Relaxed structures from a DFT study of N on Si's site near the interface of SiO2 on Si(001)

They can include metastable forms and reference structures, such as a clean host or a free molecule. Learned potentials proposed many of the starting structures, and made any amorphous part.

A periodic cell (H12NO172Si331, charge +1), relaxed in HSE06:
516
Lattice="12.1738 12.1738 0 -12.1738 12.1738 0 -0.3008 0.1299 29.8115" pbc="T T T"
O 0.957 20.525 0.025
Si -2.82 11.333 0.129
Si 9.38 11.282 0.135
O 5.936 18.288 0.129
O 3.805 13.509 0.267
O -8.391 13.636 0.252
Si 2.457 21.139 0.414
O 5.784 6.736 0.456
Si 2.393 8.753 0.501
O -1.807 10.143 0.51
Si -9.933 13.11 0.545
Si -0.541 7.703 0.608
Si 2.265 13.017 0.571
Si -6.966 14.391 0.616
Si 4.455 17.742 0.639
O -1.711 22.346 0.568
Si -0.345 3.923 0.687
Si -4.762 6.687 0.685
Si 7.161 10.595 0.709
Si -5.093 10.748 0.651
Si 5.277 14.082 0.709
Si -0.24 16.081 0.744
Si -0.452 19.887 0.667
Si -4.735 19.038 0.771
Si -2.68 3.344 0.901
Si -2.599 15.489 0.896
O -2.256 12.557 1.012
O 9.849 12.579 0.958
Si 4.033 4.265 1.202
N 2.949 7.402 1.502
Si 4.558 6.641 1.61
Si 2.34 10.878 1.7
Si -9.807 11.012 1.688
Si 3.502 19.531 1.834
Si 1.002 2.431 1.906
Si -0.091 5.89 1.911
Si -5.013 8.7 1.912
Si -1.302 9.463 1.931
Si -6.096 12.498 1.923
Si -3.786 5.041 2.048
Si 6.105 12.263 1.956
Si 1.134 14.583 1.958
Si -3.754 17.229 1.958
Si -0.06 18.054 1.984
Si -1.181 21.665 1.977
Si 7.405 8.727 2.12
Si 4.823 15.921 2.057
Si -2.487 13.616 2.238
Si 9.614 13.615 2.206
Si 1.859 6.839 2.884
Si 2.85 3.29 3.078
Si 4.178 11.514 3.148
Si -7.971 11.647 3.124
Si -6.861 8.059 3.233
Si 0.495 10.458 3.154
Si 0.59 22.635 3.192
Si -3.164 9.121 3.325
Si 2.936 15.306 3.313
Si 1.768 18.829 3.282
Si -0.645 1.799 3.441
Si -1.913 5.587 3.368
Si 5.585 7.912 3.353
Si -4.343 12.886 3.423
Si 7.797 12.882 3.449
Si 6.633 16.493 3.411
Si -1.907 17.763 3.41
Si -0.572 13.991 3.466
Si -2.968 21.37 3.464
Si -5.125 16.582 3.671
Si 1.172 8.578 4.434
Si -8.618 13.541 4.423
Si 2.433 5.099 4.481
Si -6.181 6.221 4.632
Si 4.775 9.744 4.605
Si -7.408 9.871 4.609
Si 3.566 13.378 4.557
Si 1.163 20.75 4.56
Si -1.278 3.723 4.672
Si -2.517 7.371 4.738
Si -3.731 10.982 4.667
Si 8.484 11.033 4.735
Si -0.042 12.139 4.724
Si -1.274 15.885 4.7
Si 2.385 17.092 4.719
Si -0.031 24.33 4.722
Si -4.933 14.615 4.832
Si 7.22 14.694 4.786
Si -6.051 18.358 4.811
Si -2.448 19.545 4.81
Si 0.599 4.427 5.913
Si -0.609 7.989 5.945
Si 2.936 9.157 5.936
Si -10.353 12.89 5.944
Si 4.198 5.544 5.999
Si -4.363 6.76 6.044
Si -9.211 9.208 5.97
Si -5.575 10.4 6.005
Si 6.61 10.365 6.001
Si -1.905 11.577 6.034
Si 1.795 12.796 6.013
Si 5.349 14.022 6.011
Si -6.875 14.056 5.989
Si 4.214 17.731 6.034
Si -3.085 3.114 6.07
Si 10.303 11.615 6.088
Si -3.054 15.288 6.114
Si 0.548 16.504 6.056
Si -0.585 20.17 6.06
Si -4.225 18.917 6.184
Si 1.182 2.559 7.284
Si -0.049 6.172 7.338
Si -9.797 11.047 7.33
Si -6.196 12.234 7.35
Si -3.736 4.932 7.402
Si 3.575 7.368 7.351
Si -4.954 8.585 7.393
Si 7.226 8.591 7.437
Si -1.26 9.765 7.373
Si 2.376 10.97 7.357
Si 6.001 12.203 7.364
Si -2.491 13.406 7.403
Si 9.696 13.46 7.408
Si 1.158 14.64 7.364
Si -7.397 15.886 7.364
Si 4.788 15.868 7.369
Si -0.031 18.325 7.415
Si 3.59 19.563 7.37
Si -1.271 21.962 7.429
Si -3.68 17.072 7.494
Si -0.632 1.933 8.7
Si 2.965 3.108 8.722
Si -1.877 5.548 8.712
Si 1.763 6.743 8.722
Si -3.102 9.159 8.737
Si 0.548 10.404 8.733
Si -7.996 11.607 8.73
Si 4.185 11.585 8.73
Si -4.357 12.838 8.716
Si 7.841 12.831 8.719
Si -0.661 14.048 8.742
Si 2.972 15.27 8.733
Si 6.613 16.461 8.745
Si 0.565 22.622 8.735
Si 5.393 7.949 8.758
Si -6.763 7.958 8.758
Si -5.57 16.467 8.757
Si -1.839 17.705 8.798
Si 1.791 18.928 8.755
Si -3.1 21.342 8.787
Si -0.051 0.11 10.081
Si -1.256 3.73 10.088
Si 2.382 4.924 10.096
Si -2.516 7.322 10.107
Si 1.137 8.562 10.073
Si -7.376 9.79 10.093
Si 4.793 9.78 10.103
Si -3.724 11.011 10.066
Si 8.45 11.025 10.098
Si -0.061 12.232 10.101
Si -8.604 13.447 10.077
Si 3.573 13.43 10.077
Si 7.242 14.646 10.101
Si -4.938 14.65 10.108
Si -1.244 15.865 10.132
Si 2.394 17.088 10.109
Si -6.179 18.286 10.13
Si 6.002 18.281 10.12
Si -2.516 19.498 10.145
Si 1.147 20.764 10.072
Si -3.095 3.119 11.443
Si -0.682 7.939 11.438
Si 2.958 9.148 11.43
Si -9.206 9.159 11.429
Si -5.547 10.411 11.436
Si 6.62 10.409 11.449
Si -1.908 11.637 11.434
Si 10.284 11.663 11.432
Si -6.777 14.036 11.44
Si 5.402 14.027 11.435
Si -0.668 20.131 11.446
Si 0.582 4.298 11.462
Si 4.176 5.509 11.511
Si -4.337 6.687 11.485
Si 1.758 12.843 11.468
Si -10.415 12.859 11.469
Si -3.104 15.288 11.463
Si 0.598 16.458 11.482
Si 4.19 17.679 11.513
Si -4.347 18.864 11.504
Si -1.333 9.776 12.748
Si -1.323 21.971 12.746
Si -0.024 6.119 12.797
Si 3.538 7.358 12.844
Si -4.97 8.559 12.759
Si 7.195 8.562 12.776
Si -9.828 10.98 12.751
Si 2.339 10.968 12.756
Si -6.163 12.233 12.81
Si 6.003 12.231 12.82
Si -2.488 13.475 12.809
Si 9.689 13.492 12.811
Si -7.365 15.826 12.845
Si 4.816 15.816 12.841
Si -0.021 18.294 12.795
Si 3.544 19.534 12.835
Si 1.196 2.502 12.881
Si -3.716 4.871 12.901
Si 1.206 14.657 12.891
Si -3.723 17.048 12.914
Si -6.783 7.987 14.137
Si -3.174 9.207 14.1
Si 9.003 9.219 14.094
Si 0.508 10.321 14.076
Si -8.018 11.563 14.112
Si 4.146 11.557 14.122
Si 0.517 22.51 14.074
Si -0.667 1.916 14.2
Si -1.809 5.519 14.17
Si 1.744 6.702 14.242
Si 5.381 7.985 14.154
Si -4.337 12.926 14.155
Si 7.835 12.93 14.153
Si -0.669 14.073 14.195
Si -1.809 17.698 14.171
Si 1.751 18.876 14.231
Si -9.119 15.196 14.286
Si 3.066 15.184 14.288
Si -5.594 16.407 14.277
Si 6.589 16.398 14.267
Si -2.447 7.41 15.416
Si -3.795 11.067 15.427
Si 8.378 11.073 15.427
Si -0.093 12.145 15.404
Si -2.454 19.594 15.411
Si -0.087 24.335 15.401
Si -6.188 6.17 15.463
Si -7.385 9.788 15.52
Si 4.774 9.784 15.536
Si -6.201 18.346 15.488
Si 1.065 20.722 15.537
Si -1.245 3.723 15.626
Si 2.498 4.898 15.604
Si 1.06 8.544 15.554
Si -8.57 13.276 15.616
Si 3.6 13.268 15.63
Si -1.242 15.887 15.612
Si 2.511 17.072 15.589
Si -5.023 14.569 15.743
Si 7.146 14.564 15.748
Si -4.225 6.599 16.629
Si -4.229 18.782 16.638
Si -1.88 11.423 16.713
Si 10.297 11.439 16.705
Si -9.321 9.343 16.794
Si 2.842 9.338 16.825
Si -5.726 10.924 16.766
Si 6.444 10.919 16.764
Si -10.383 12.266 16.79
Si 1.779 12.26 16.798
Si -3.284 3.562 16.871
Si 0.682 4.313 16.939
Si -0.914 8.445 16.884
Si -3.277 15.74 16.866
Si 0.689 16.484 16.911
Si -0.912 20.636 16.861
Si 4.304 5.564 17.016
Si -6.634 13.216 17
Si 5.536 13.203 17.016
Si 4.322 17.746 16.991
O -3.875 5.073 17.099
O -3.862 17.254 17.09
O -1.424 9.943 17.242
O -1.415 22.134 17.227
O -9.828 10.811 17.288
O 2.335 10.81 17.315
O 0.381 17.929 17.587
O 0.407 5.743 17.661
H -7.375 16.498 17.684
H 4.813 16.513 17.674
O -4.323 7.63 17.888
H -2.121 12.307 17.882
H 10.055 12.319 17.878
O -4.331 19.799 17.908
O 3.103 20.584 18.13
O 1.049 3.302 18.164
O 3.079 8.395 18.159
O -5.294 10.146 18.159
O 6.862 10.136 18.156
O -10.895 12.904 18.195
O 1.249 12.92 18.187
O 1.061 15.501 18.158
O -2.954 3.112 18.409
O -0.821 7.821 18.389
O -2.945 15.296 18.406
O -0.825 20.008 18.363
Si 4.164 19.459 18.642
Si 4.137 7.267 18.681
Si -5.135 8.67 18.809
Si 7.01 8.664 18.814
Si -0.469 18.514 18.826
Si -0.476 6.329 18.877
Si 1.579 2.059 19.042
O -1.824 5.466 19.015
O 5.531 8.039 18.969
O -6.619 8.054 18.969
Si 1.575 14.246 19.032
O -1.812 17.652 19.002
Si -7.575 13.498 19.217
Si 4.586 13.466 19.241
O -8.986 14.34 19.248
O 3.184 14.321 19.236
Si -2.521 4.134 19.598
Si -2.515 16.326 19.59
O -7.862 12.001 19.809
O 4.293 11.98 19.86
O 0.429 18.505 20.146
O 3.721 18.857 20.107
O 0.375 6.314 20.232
O 3.714 6.683 20.167
O -4.319 8.81 20.193
O 7.783 8.816 20.218
O -6.557 14.273 20.211
O 5.585 14.252 20.242
O 0.758 1.94 20.432
O 0.767 14.15 20.43
O -3.787 16.802 20.435
O -1.427 3.381 20.474
O -3.791 4.593 20.453
O -1.431 15.578 20.483
H -10.061 11.013 20.611
H 2.128 10.945 20.675
O -6.131 17.843 20.815
O 6.067 17.876 20.8
H 2.399 7.933 21.09
O 8.659 11.13 21.139
Si 3.458 11.346 21.127
Si -8.723 11.385 21.065
O -1.593 13.03 21.112
O 10.551 13.024 21.148
O -4.186 13.597 21.092
O 7.961 13.622 21.116
H 2.417 20.136 21.064
Si -0.662 2.165 21.173
O -3.453 11.115 21.155
Si -0.656 14.359 21.167
Si 4.695 6.31 21.433
Si 4.687 18.488 21.378
Si -4.925 4.889 21.537
Si -4.06 9.668 21.542
Si -5.627 14.166 21.529
Si -4.915 17.064 21.534
Si 8.089 9.677 21.551
Si 6.513 14.168 21.562
Si 0.546 19.124 21.628
Si 0.52 6.967 21.701
O 1.702 8.061 21.738
O -7.986 10.087 21.684
Si -3.057 12.588 21.655
Si 9.074 12.59 21.666
O 1.723 20.219 21.722
O 4.225 10.07 21.76
O -0.844 19.835 22.007
O -0.865 7.688 22.076
O -5.434 15.653 22.131
O 6.687 15.668 22.136
O -7.167 7.664 22.197
O 5.057 7.653 22.237
O -8.822 12.531 22.208
O -5.478 9.766 22.294
O 3.342 12.478 22.281
O 3.999 17.343 22.287
O 4.035 5.218 22.424
O 6.722 9.755 22.4
O -2.972 21.191 22.489
O -3.007 9.014 22.559
Si -6.968 9.222 22.577
O 0.778 17.865 22.614
O -0.412 2.632 22.701
O 0.778 5.755 22.737
Si 5.231 9.199 22.66
O -6.316 13.226 22.662
O 5.842 13.226 22.709
O -0.426 14.807 22.703
O -4.421 5.798 22.777
O -4.422 17.981 22.773
O -2.237 4.528 23.202
Si -7.84 13.291 23.233
O -8.251 14.845 23.241
O -2.267 16.687 23.245
Si -1.778 20.39 23.182
Si -1.808 8.216 23.259
O -3.1 12.698 23.269
O 8.996 12.663 23.281
Si 4.321 13.253 23.299
O 3.873 14.799 23.264
Si 3.863 16.37 23.576
Si 3.86 4.209 23.681
Si -1.194 3.475 23.839
Si -3.241 5.609 23.866
Si -1.182 15.658 23.853
Si -3.244 17.814 23.866
O -2.421 19.181 24.046
O -2.454 6.99 24.101
Si 1.069 17.481 24.144
Si 1.051 5.285 24.248
O -7.22 9.398 24.175
O -0.895 21.282 24.207
O 2.413 4.453 24.327
O -0.912 9.079 24.301
O 4.947 9.304 24.261
O 2.443 16.675 24.261
O 11.268 12.348 24.447
O -0.859 12.345 24.512
Si -2.294 13.073 24.605
Si 9.832 13.066 24.59
O -2.082 2.475 24.735
O -0.133 4.292 24.736
O -7.956 12.579 24.69
O -0.097 16.5 24.699
O 5.026 16.684 24.661
O 4.227 12.533 24.763
O -2.026 14.653 24.785
O -7.24 16.637 24.873
O -10.512 11.934 24.951
O 1.141 18.83 25.011
O 1.701 11.877 25.06
O 1.156 6.559 25.214
O 4.769 19.213 25.15
O -3.798 5.083 25.279
O -3.822 17.388 25.305
O 4.689 6.97 25.361
Si -6.772 8.494 25.444
Si 5.374 8.423 25.555
O -5.148 8.509 25.592
Si -11.99 12.076 25.592
O 7.004 8.418 25.677
Si 0.217 12.073 25.672
Si -9.128 12.233 25.749
Si -1.03 21.483 25.814
Si -1.009 9.294 25.912
Si 3.082 12.175 25.863
O -3.119 12.599 25.887
O 9.066 12.601 25.911
Si 4.915 17.771 25.852
Si 4.856 5.534 26.087
O -2.626 21.524 26.058
O -2.602 9.347 26.169
O -0.285 22.851 26.287
O -0.274 10.678 26.367
Si 1.093 19.505 26.471
O 2.223 20.658 26.543
O 0.254 1.211 26.577
Si 8.041 9.244 26.614
Si -4.141 9.253 26.627
O 0.319 13.419 26.613
O -0.346 20.244 26.621
Si -4.46 5.047 26.742
Si 1.11 7.28 26.651
O -0.32 8.058 26.727
O 2.24 8.437 26.678
O -8.913 10.975 26.732
O -9.322 13.526 26.71
O 6.249 17.893 26.739
O 7.446 10.74 26.783
O -4.716 10.754 26.826
O 2.911 13.495 26.796
Si -4.427 17.272 26.784
O 3.657 17.37 26.763
O -7.389 8.968 26.869
O 3.253 10.933 26.899
O -5.928 17.846 26.894
O 4.806 8.96 26.976
O 3.692 5.131 27.133
Si -3.898 12.099 27.182
Si 8.275 12.069 27.187
O -4.601 15.717 27.158
O 7.413 15.698 27.174
Si -8.882 9.455 27.261
Si 3.309 9.394 27.413
Si -10.684 14.017 27.443
Si 1.556 14.044 27.497
O 1.614 3.461 27.584
O 1.751 15.666 27.646
O 1.353 18.319 27.565
O -3.506 5.858 27.777
O 1.39 6.131 27.795
O -4.901 13.221 27.754
O 7.285 13.184 27.784
Si 2.46 17.138 27.808
O -3.483 18.082 27.835
Si 2.379 4.835 28.041
O -4.126 8.453 28.025
O -4.012 20.694 28.052
O 9.309 11.667 28.364
O -2.857 11.768 28.372
Si -4.876 14.707 28.374
Si 7.25 14.675 28.401
Si -3.519 7.152 28.781
Si -3.476 19.381 28.829
O -9.161 9.377 28.856
O -10.91 13.302 28.881
O 1.261 13.343 28.929
O 3.061 9.18 29.016
H -0.283 4.243 29.075
O -6.304 14.86 29.139
H -0.157 16.466 29.147
H -6.159 10.646 29.211
O 5.849 14.738 29.227
O -1.998 7.466 29.301
H 6.071 10.361 29.316
O 3.137 17.34 29.271
O -3.657 14.987 29.394
O 8.491 15.024 29.363
O -1.961 19.634 29.404
O 2.813 4.658 29.613
O 0.571 8.485 29.808
